* Sr2NiRuO6 [I4/m]: r2SCAN+U largest atomic moment 1.72 μB, magnetisation 0.39 T, size of the spin polarisation at Fermi level 100 %, lead of parallel spins over the best other order 23.8 meV per magnetic atom
* K2MgSnS4 [I-4]: r²SCAN magnetic moment 0.00 μB per atom